DFT results

compound  symmetry  case  method  remark  enthalpy of formation [eV/atom]  experiment
Pb$_{3}$HfTiO$_{7}$  I4mm  -  MACE-MPA-0 (machine-learned potential)  -  -2.31  -
NiAs-type CrTe  P63/mmc  spins ferromagnetic  DFT-PBEsol  -  0.06  -
Mn2CoCuSb2  R3m  -  DFT-PBEsol  doubtful: it includes the strain energy of another functional's geometry  0.01  -
Pb$_{6}$MgSe$_{7}$  R$\bar{3}$m  -  DFT (r2SCAN)  doubtful: it includes the strain energy of another functional's geometry  -0.76  -
Cu$_{3}$PAs  P$\bar{6}$m2  -  DFT-PBEsol  -  0.21  -
YScInN$_{3}$  Imm2  -  DFT (r2SCAN)  -  -1.32  -
HfZrTiTe6  P3m1  -  PBE+D3(BJ)  -  -0.79  -
brucite-type H$_{2}$MnO$_{2}$  -  -  PBE+D2  not the ground state; doubtful: it includes the strain energy of another functional's geometry  -1.16  formation enthalpy -695.4 kJ/mol (298 K, precipitate)
ScAlN$_{2}$  P3m1  -  optB88-vdW  -  -1.93  -
HfZr$_{2}$SiO$_{8}$  Pm  -  DFT (r2SCAN)  -  -3.45  -
Hf3WFe8  P3m1  -  SCAN  doubtful: it includes the strain energy of another functional's geometry  -0.15  -
Mo2Cr2CN3  P-6m2  P-6m2 order with 20% unlike pairs  DFT (LDA)  doubtful: it includes the strain energy of another functional's geometry  -0.69  -
MgZn  Pm$\bar{3}$m  -  DFT (r2SCAN)  doubtful: it includes the strain energy of another functional's geometry  -0.06  MgZn (phase not stated): formation enthalpy -4 kcal/mol (298 K)
ScSn$_{2}$BiO$_{6}$  P4/mmm  -  RPBE  -  -1.26  -
IrCu2NiAl4  Pmm2  -  DFT (r2SCAN)  doubtful: it includes the strain energy of another functional's geometry  -0.56  -
Hf$_{2}$ZrTiO$_{8}$  I$\bar{4}$  -  DFT-PBEsol  -  -3.42  -